{"formula": "Ba2CuGe2O7", "sg": "P-421m", "xc": "SOGGA", "magnetic moment per atom [μ_B/atom]": 0.08}
{"formula": "Mg2TiAu3(101) surface", "sg": "P4/mmm", "case": "12.0 Å thick film", "xc": "MS-PBEl", "magnetic moment per atom [μ_B/atom]": 0.19}
{"formula": "Sc3CoZn2", "sg": "P4/mmm", "case": "(110) surface, 6.8 Å film", "xc": "DFT (PBEsol)", "magnetic moment per atom [μ_B/atom]": 0.00}
{"formula": "K2Pd2CoS4(110) surface", "sg": "Fmmm", "case": "10.5 Å thick film", "xc": "DFT (PBEsol)", "magnetic moment per atom [μ_B/atom]": 0.22}
{"formula": "MnPd3Ga2(110) surface", "sg": "P4/mmm", "case": "8.9 Å thick film", "xc": "DFT (PBEsol)", "magnetic moment per atom [μ_B/atom]": 0.71}
{"formula": "MnAlSi(110) surface", "sg": "I4mm", "case": "10.6 Å thick film", "xc": "vdW-DF-C09", "magnetic moment per atom [μ_B/atom]": 0.26}
{"formula": "SrIrNiZn", "case": "(11-20) film, about 8 Å thick, with Ru for the outermost Ir", "xc": "DFT (PBEsol)", "magnetic moment per atom [μ_B/atom]": 0.11}
{"formula": "Zn2AlIn2MnS8", "sg": "C2/m", "xc": "OFR2", "magnetic moment per atom [μ_B/atom]": 0.29}
{"formula": "VHf2S6", "sg": "P-31m", "xc": "r2SCAN+rVV10", "magnetic moment per atom [μ_B/atom]": 0.11}
{"formula": "Ta2CrFe2Ru", "sg": "C2/m", "xc": "r2SCAN meta-GGA", "magnetic moment per atom [μ_B/atom]": 1.04}
{"formula": "BaRhTeO6", "case": "(11-20) film, about 8 Å thick (on the ordered crystal's own axes)", "xc": "HISS", "magnetic moment per atom [μ_B/atom]": 0.11}
{"formula": "VHfTaO6", "sg": "P42nm", "xc": "DFT (PBEsol)", "magnetic moment per atom [μ_B/atom]": 0.22}